When the reaction O-[C3H9Si]* + AlMe2(OiPr) → O-AlMe(OiPr)* + [C3H9Si]Me (AlMe2(OiPr) = isopropoxodimethylaluminium) at a full inhibitor layer of (dimethylamino)trimethylsilane (bound by SiMe3(NMe2) + H* → SiC3H9* + C2H7N; 2.7 per nm²), less one molecule per cell, on a-Al₂O₃ (7.2 OH/nm²) (surface cell area 1.11 nm², p = 10 Pa) is calculated with transition-state theory on HSE06-D3(BJ)//r2SCAN+rVV10 (remark: not checked against measurements; a higher saddle may lie on the way; one patch of a glass that a learned potential made; the slab has a lower form; with estimated vibrations), the log k (base 10, k in s⁻¹) for the surface reaction from the adsorbed state at 250 °C is -6.3.
When an In atom (bonded to 6 O at 2.11 to 2.24 Å) in amorphous In-Ga-Zn oxide (In:Ga:Zn = 4:1:1) (defect-free, quenched sample 1) is calculated with LAK on r2SCAN geometries (remark: such values missed their lab check, which had only other elements; a learned potential made the glass), the ¹¹⁵In quadrupolar coupling constant C_Q is 125 MHz.
We ran DFT-LDA on an untwisted (0°) bilayer of PtSe₂ atop HfSe₂ under in-plane interlayer translation from AbC AbC to AbC BcA (site order bottom to top, uppercase = anion, coherently strained layers) (remark: not checked against measurements) and found that its peak interlayer shear stress (out of AbC AbC stacking) is 864 MPa.
When an indium vacancy paired with a gallium-on-zinc antisite defect in GaInO₄Zn (P2/m) (spin-1/2 center of net charge -1 and roughly Cs symmetry, at the In position an average of 2.19 Å from 6 O atoms, row-wise Ga/Zn order) is calculated with r2SCAN on HSE06 geometries, the total spin population on the Ga atoms is 0.00 electrons, the total spin population on the In atoms is -0.01 electrons, the total spin population on the O atoms is 0.99 electrons and the total spin population on the Zn atoms is 0.03 electrons.